Crystal	Space group	System	Theory	Remark	Result
monoclinic HfO2	-	gold at an interstitial site (Au_i), charge +2, spin 1/2, about Ci symmetry, nucleus: O with 3 Hf at 2.02 to 2.12 Å, 4.69 Å from the atom with the most spin, mean of 2 alike	DD-PBE0 on HSE06 geometries	this charge is never the stable one	¹⁷O isotropic hyperfine coupling constant -1.61 MHz; b(¹⁷O) in A∥ = a + 2b -0.90 MHz; ¹⁷O NQCC -0.82 MHz; local spin population from Voronoi analysis 0.005 electrons
HfZrO4	Pc	Fe on Hf's site, polar orthorhombic phase, Hf and Zr in alternate (001) planes, charge 0, spin 3, about C1 symmetry, nucleus: O with 1 Fe at 2.09 Å, 1 Hf at 2.31 Å and 1 Zr at 2.32 Å, 2.09 Å from the atom with the most spin	r2SCAN on HSE06 geometries	a lower, rearranged state exists; in a test radical the isotropic part was over 25% off the all-electron value	¹⁷O isotropic hyperfine coupling constant -23.7 MHz; b(¹⁷O) in A∥ = a + 2b -17.4 MHz
α-quartz SiO2	P3221	N on O's site next to N on O's site, charge -1, spin 1/2, about C1 symmetry, nucleus: O with 2 Si at 1.59 to 1.65 Å, 2.73 Å from the atom with the most spin	PBEsol on HSE06 geometries	HSE06, which gave the structure, may spread the hole too far	¹⁷O isotropic hyperfine coupling constant 3.01 MHz; b(¹⁷O) in A∥ = a + 2b -1.67 MHz; ¹⁷O NQCC -4.68 MHz; local spin population from Voronoi analysis 0.007 electrons
ZnGaInO4	P2/m, no. 10	nitrogen–zinc defect pair (N_O–Zn_Ga), Ga and Zn ordered in rows, charge +3, spin 1/2, on the O site with 1 Ga and 3 In at a mean 2.15 Å, about C1 symmetry, nucleus: O with 1 N at 1.34 Å, 1 Zn at 2.10 Å and 1 In at 2.32 Å, 1.34 Å from the atom with the most spin	PBEsol on HSE06 geometries	-	¹⁷O isotropic hyperfine coupling constant -7.98 MHz; b(¹⁷O) in A∥ = a + 2b -31.5 MHz; ¹⁷O NQCC -10.5 MHz; local spin population from Voronoi analysis 0.186 electrons
anatase TiO2	I4_1/amd, no. 141	copper incorporated on the titanium sublattice (Cu_Ti), charge +2, spin 5/2, about Cs symmetry, nucleus: O with 3 Ti at 1.91 to 2.01 Å, 3.78 Å from the atom with the most spin, mean of 2 alike	HSE06	a lower, rearranged state exists	¹⁷O isotropic hyperfine coupling constant -1.85 MHz; b(¹⁷O) in A∥ = a + 2b -1.46 MHz; ¹⁷O NQCC -1.23 MHz; η 0.88; local spin population from Voronoi analysis 0.040 electrons; spin-up minus spin-down s occupation in the atom's PAW sphere 0.001 electrons
corundum (Al2O3)	-	nitrogen incorporated on the oxygen sublattice (N_O), charge 0, spin 1/2, about C2 symmetry, nucleus: O with 4 Al at 1.85 to 1.97 Å, 2.86 Å from the atom with the most spin, mean of 2 alike	PBEsol on HSE06 geometries	-	¹⁷O isotropic hyperfine coupling constant -0.32 MHz; b(¹⁷O) in A∥ = a + 2b -1.15 MHz; ¹⁷O NQCC 2.33 MHz; local spin population from Voronoi analysis 0.005 electrons
Si2N2O	Cmc2_1, no. 36	hydrogen at an interstitial site (H_i), charge 0, spin 1/2, about Cs symmetry, nucleus: O with 2 Si at 1.62 to 1.63 Å, 2.81 Å from the atom with the most spin	r2SCAN on HSE06 geometries	this charge is never the stable one; in a test radical the isotropic part was over 25% off the all-electron value	¹⁷O isotropic hyperfine coupling constant -0.70 MHz; b(¹⁷O) in A∥ = a + 2b -1.16 MHz
HfSiO4	I41/amd	vacancy of Si, charge -1, spin 1/2, about C1 symmetry, nucleus: O with 1 O at 1.31 Å and 2 Hf at 2.17 to 2.30 Å, 1.31 Å from the atom with the most spin	DD-PBE0 on HSE06 geometries	-	¹⁷O isotropic hyperfine coupling constant -27.5 MHz; b(¹⁷O) in A∥ = a + 2b -47.7 MHz; ¹⁷O NQCC -14.0 MHz; local spin population from Voronoi analysis 0.259 electrons